Simulation summary

## monoclinic TaGaOCl4 (No. 5), two-dimensional structure, thickness 1 layer
DFT (r2SCAN) results
IP: 7.16 eV

## MgY<sub>2</sub>F<sub>8</sub>(001) (C2/m), 12.9 Å film
HISS results
IP: 10.34 eV

## BaZrN2 (P4/nmm), (100) surface, 10.3 Å film
hybrid DFT (HSE06) results
IP: 3.21 eV

## MgHg<sub>2</sub>Zn<sub>2</sub>Te<sub>5</sub>(100) (Imm2), 4.4 Å film
hybrid DFT (HSE06) results
IP: 5.55 eV

## Al<sub>2</sub>B<sub>2</sub>P<sub>3</sub>As(11-20) (P3m1), 7.0 Å film
DFT-PBEsol results
IP: 5.32 eV

## Rb<sub>2</sub>NaMnF<sub>6</sub>, (100)-oriented film, about 12 Å thick
hybrid DFT (HSE06) results
IP: 7.13 eV

## CaYAgS<sub>3</sub>(100) (P2<sub>1</sub>/m), 7.3 Å film
DFT-PBEsol results
IP: 5.24 eV

## In2Ga2S3Se3 (C2), (100) surface, 19.0 Å film
DFT-PBEsol results
IP: 5.80 eV

## YHBrI (P-3m1), sheet, 1 layer
HSE06+D3 results
remark: doubtful
IP: 6.71 eV

## CuGaOS(110) (P2<sub>1</sub>/c), 8.9 Å film
hybrid DFT (HSE06) results
IP: 6.03 eV

## hafnium germanate(100) (P-42<sub>1</sub>m), 4.6 Å film
DFT (r2SCAN) results
IP: 8.05 eV

## Hg4ZnSe4Te (Imm2), (100) surface, 8.6 Å film
SCAN+rVV10 results
IP: 5.48 eV

## InSb2S4F, sheet
HISS results
IP: 6.68 eV

## YAgSe<sub>2</sub>(10-10) (P-3m1), 13.9 Å film
hybrid DFT (HSE06) results
IP: 5.74 eV

## stannite Ag<sub>2</sub>CdGeSe<sub>4</sub>(100), 8.8 Å film
hybrid DFT (HSE06) results
IP: 6.14 eV

## LuHCl, C<sub>H</sub> center in a sheet, 1 in 8
hybrid DFT (HSE06) results
remark: doubtful: the run may have ended in a false, metastable or unconverged electronic or spin state
IP: 4.04 eV